With PBEsol, we obtain for Si: silicon with 1 C and 2 H added, structure b1b8bf an energy relative to the initial configuration of 0.96 eV.